DFT results

r2SCAN+rVV10 predicts that the reaction Si-N + HBr → Si-Br + H-N of one molecule with one Si-N bond in hydrogenated amorphous silicon carbonitride (SiCN:H) with 39% H (modelled as Si36N22C28H54) (at one 1.76 Å bond picked for a low transition state, with the attacked Si bonded to 1 H, 1 N and 2 C, and the leaving N to 3 Si at angles of 112° and 128° to the bond) (remark: this method missed its lab check on reaction energies; the glass is a bond-switching model) has a free energy change of the reaction at 25 °C with every gaseous species at 1 bar of 0.55 eV, a free energy change of the reaction at 400 °C with every gaseous species at 1 bar of 1.14 eV and a free energy change of the reaction at 900 °C with every gaseous species at 1 bar of 1.90 eV.

r2SCAN+rVV10 predicts that the reaction Si-O + HCl → Si-Cl + H-O of one molecule with one Si-O bond in porous organosilicate glass (SiCOH) with a CH3:Si ratio of 2:3 (Si$_{27}$C$_{18}$O$_{45}$H$_{54}$ model) (at one 1.63 Å bond picked for a low product, with the attacked Si bonded to 3 O and 1 C, and the leaving O to 2 Si at an angle of 151° to the bond) (remark: this method missed its lab check on reaction energies; the glass is a bond-switching model) has a free energy change of the reaction at 25 °C with every gaseous species at 1 bar of 0.33 eV, a free energy change of the reaction at 400 °C with every gaseous species at 1 bar of 0.87 eV and a free energy change of the reaction at 900 °C with every gaseous species at 1 bar of 1.56 eV.

r2SCAN+rVV10 predicts that the reaction Si-H + NH3 → Si-NH2 + H2 of one molecule with one Si-H bond in a-SiC:H with 42 at.% H (modeled as Si$_{40}$C$_{44}$H$_{60}$) (at one 1.49 Å bond picked as typical, with the attacked Si bonded to 1 H, 2 C and 1 Si, and the leaving H to 1 Si) (remark: this method missed its lab check on reaction energies; the glass is a bond-switching model) has a G(products) − G(reactants) at 25 °C with the by-product in the gas phase and each gas at 1 bar of -0.21 eV, a G(products) − G(reactants) at 400 °C with the by-product in the gas phase and each gas at 1 bar of -0.09 eV and a G(products) − G(reactants) at 900 °C with the by-product in the gas phase and each gas at 1 bar of 0.01 eV.

r2SCAN+rVV10 predicts that the reaction Si-O + H2 → Si-H + H-O of one molecule with one Si-O bond in phosphorus-doped oxide (PSG) with 1 P per 8 Si (Si$_{32}$P$_{4}$O$_{74}$ cell) (at one 1.63 Å bond picked as typical, with the attacked Si bonded to 4 O, and the leaving O to 2 Si at an angle of 130° to the bond) (remark: this method missed its lab check on reaction energies; the glass is a bond-switching model) has a free energy change of the reaction at 25 °C with every gaseous species at 1 bar of 1.98 eV, a free energy change of the reaction at 400 °C with every gaseous species at 1 bar of 2.43 eV and a free energy change of the reaction at 900 °C with every gaseous species at 1 bar of 3.03 eV.

r2SCAN+rVV10 predicts that the reaction Si-O + H2 → Si-H + H-O of one molecule with one Si-O bond in OSG (SiCOH) with one methyl group per three Si atoms (modeled as Si$_{30}$C$_{10}$O$_{55}$H$_{30}$) (at one 1.63 Å bond picked for a low transition state, with the attacked Si bonded to 4 O, and the leaving O to 2 Si at an angle of 126° to the bond) (remark: this method missed its lab check on reaction energies; the glass is a bond-switching model) has a free energy change of the reaction at 25 °C with every gaseous species at 1 bar of 1.52 eV, a free energy change of the reaction at 400 °C with every gaseous species at 1 bar of 1.99 eV and a free energy change of the reaction at 900 °C with every gaseous species at 1 bar of 2.61 eV.